Computed values

- Sc₂Co₃Ga (space group R-3m, no. 166): PBEsol+DMFT largest paramagnetic-state d-shell local moment at long times 0.289 Bohr magnetons, max. instantaneous d moment 1.450 Bohr magnetons, mass enhancement factor 1.422
- Ti₂N (space group R-3m, no. 166): PBEsol+DMFT largest paramagnetic-state d-shell local moment at long times 0.129 Bohr magnetons, max. instantaneous d moment 1.555 Bohr magnetons, mass enhancement factor 1.204
- Heusler MnPd₂In: PBEsol+DMFT largest paramagnetic-state d-shell local moment at long times 4.014 Bohr magnetons, max. instantaneous d moment 4.091 Bohr magnetons
- Ti₄NbCo (space group P4/mmm, no. 123), [001]–[100] shear strain: +6.75%: PBEsol+DMFT largest paramagnetic-state d-shell local moment at long times 0.305 Bohr magnetons, max. instantaneous d moment 1.778 Bohr magnetons, mass enhancement factor 1.256
- Ba₂Ni₂In (space group R-3m, no. 166), P = 4 GPa: PBEsol+DMFT largest paramagnetic-state d-shell local moment at long times 0.048 Bohr magnetons, max. instantaneous d moment 0.906 Bohr magnetons, mass enhancement factor 1.104
- VWN₂ (space group Pmm2, no. 25): PBEsol+DMFT largest paramagnetic-state d-shell local moment at long times 0.163 Bohr magnetons, max. instantaneous d moment 1.705 Bohr magnetons, mass enhancement factor 1.175
- VB3 (space group C2/m): PBEsol+DMFT largest paramagnetic-state d-shell local moment at long times 0.000 Bohr magnetons, max. instantaneous d moment 1.740 Bohr magnetons, mass enhancement factor 1.124
- CoPt₂Ni (space group P4/mmm, no. 123): PBEsol+DMFT largest paramagnetic-state d-shell local moment at long times 1.448 Bohr magnetons, max. instantaneous d moment 1.857 Bohr magnetons, mass enhancement factor 2.629
- VAu (space group P4/nmm, no. 129): PBEsol+DMFT largest paramagnetic-state d-shell local moment at long times 0.749 Bohr magnetons, max. instantaneous d moment 2.069 Bohr magnetons, mass enhancement factor 1.751
- VF3 (space group Pm-3m): PBEsol+DMFT largest paramagnetic-state d-shell local moment at long times 1.959 Bohr magnetons, max. instantaneous d moment 2.078 Bohr magnetons
- LiSr₂CuO₄ (space group P4/mmm, no. 123), fixed LiSr₂AgO₄ cell: PBEsol+DMFT largest paramagnetic-state d-shell local moment at long times 0.025 Bohr magnetons, max. instantaneous d moment 0.805 Bohr magnetons
- Mn₃N (space group P6₃22, no. 182): PBEsol+DMFT (remark: not the ground state) largest paramagnetic-state d-shell local moment at long times 3.117 Bohr magnetons, max. instantaneous d moment 3.407 Bohr magnetons
- fluorite-type CoSi₂: PBEsol+DMFT largest paramagnetic-state d-shell local moment at long times 0.012 Bohr magnetons, max. instantaneous d moment 1.274 Bohr magnetons, mass enhancement factor 1.107
- Mg₃NiSc₄ (space group Im-3m, no. 229): PBEsol+DMFT largest paramagnetic-state d-shell local moment at long times 0.072 Bohr magnetons, max. instantaneous d moment 1.036 Bohr magnetons, mass enhancement factor 1.024
- CaRh₂GeP (space group I4mm, no. 107): PBEsol+DMFT largest paramagnetic-state d-shell local moment at long times 0.062 Bohr magnetons, max. instantaneous d moment 1.166 Bohr magnetons, mass enhancement factor 1.075
- TiV2Mn3 (space group P4/mmm): PBEsol+DMFT largest paramagnetic-state d-shell local moment at long times 0.339 Bohr magnetons, max. instantaneous d moment 2.039 Bohr magnetons, mass enhancement factor 1.422